Simulation summary

We ran r2SCAN on an atomically thin sheet of Br2GeLa2 (in-plane strain: +2.4%, biaxial) and found that its calculated band gap is 0.87 eV.
We ran MS2 on ScAgS2 in R3m (+4.5% shear strain between [0001] and [11-20]) and found that its calculated band gap is 1.39 eV.